DFT results

When the (101̄0) facet of Co₅Ni (P6̄2m) (11.1 Å film) is calculated with DFT (r2SCAN), the calculated bandgap energy is 0.0 eV. When the (010) facet of Hf₂TiCrC₄ (C2/m) (7.8 Å film) is calculated with DFT (r2SCAN), the calculated bandgap energy is 0.0 eV. We ran HSE03 on the (100) facet of Pd₂AuAg₂In₂ (C2/m) (9.1 Å film) and found that its calculated bandgap energy is 0.0 eV. When the (100) facet of MnNiCu₂ (I4/mmm) (3.5 Å film) is calculated with DFT (r2SCAN), the calculated bandgap energy is 0.0 eV. We ran DFT-PBEsol on the (110) facet of La₅P₄S (I4/mmm) (11.9 Å film) and found that its calculated bandgap energy is 0.0 eV. We ran HISS on the (101̄0) facet of β2-Na₂ThF₆ (5.2 Å film) and found that its calculated bandgap energy is 9.1 eV. We ran hybrid DFT (HSE06) on V₅MnRu₆ (Cmmm) (remark: not the ground state) and found that its calculated bandgap energy is 0.0 eV. We ran DFT-PBEsol on a film with its surfaces parallel to the (112̄0) planes of BaZnGe (about 9 Å thick, with La for the outermost Ba) and found that its calculated bandgap energy is 0.0 eV. Experimentally, bulk PbO2 (β, P42/mnm) has an optical gap of 1.7 eV. When the (110) surface of β-PbO2 (P42/mnm) (10.6 Å film) is calculated with DFT (r2SCAN), the calculated bandgap energy is 0.2 eV. When the (101) facet of Hf₅MnSb₂ (I4/mcm) (7.3 Å film) is calculated with DFT-PBEsol, the calculated bandgap energy is 0.0 eV. We ran hybrid DFT (HSE06) on the (110) facet of HfZrAuAg (P4mm) (4.9 Å film) and found that its calculated bandgap energy is 0.0 eV. We ran GAM on Y3Sc2InN6 (Cmmm) and found that its calculated bandgap energy is 0.4 eV.